Simulation summary

A-lanthanum oxide, Cr-for-La substitution, lowest-energy configuration for each charge state by HSE06 (remark: the supercell may bias an open shell's anisotropy; not checked against measurements) → lowest eigenvalue of the elastic dipole tensor in charge state -1, with the Fermi level at the VBM (positive for lattice expansion) -5.7 eV, second-largest principal value of the elastic dipole tensor Pij at q = -1 with the Fermi level at the valence band edge (positive sign for expansion) 2.0 eV, P_max(q = -1, EF = E_VBM), largest eigenvalue of the elastic dipole tensor (positive = expansion) 3.1 eV
wurtzite aluminum nitride, defect pair of a Ge-for-Al substitution and a C-for-N substitution, lowest-energy configuration for each charge state by HSE06 (remark: not checked against measurements) → lowest eigenvalue of the elastic dipole tensor in charge state 0 (positive for lattice expansion) 5.0 eV, median of the three elastic dipole tensor eigenvalues for the defect with charge 0 (positive when the crystal tends to expand) 5.3 eV, largest principal value of the elastic dipole tensor in charge state 0 (positive for lattice expansion) 6.0 eV
InGaZnO4 (P2/m), Si on Ga's site next to interstitial O, with its cations ordered, in its lowest form at each charge by DD-r2SCAN (remark: not checked against measurements) → lowest eigenvalue of the elastic dipole tensor in charge state +1, with the Fermi level at the VBM (positive for lattice expansion) -1.6 eV, second-largest principal value of the elastic dipole tensor Pij at q = +1 with the Fermi level at the valence band edge (positive sign for expansion) 2.8 eV, P_max(q = +1, EF = E_VBM), largest eigenvalue of the elastic dipole tensor (positive = expansion) 14.0 eV
4H-SiC (P63mc), Ru on Si's site, in its lowest form at each charge by r2SCAN (remark: not checked against measurements) → lowest eigenvalue of the elastic dipole tensor in charge state 0 (positive for lattice expansion) 7.3 eV, median of the three elastic dipole tensor eigenvalues for the defect with charge 0 (positive when the crystal tends to expand) 7.3 eV, largest principal value of the elastic dipole tensor in charge state 0 (positive for lattice expansion) 7.6 eV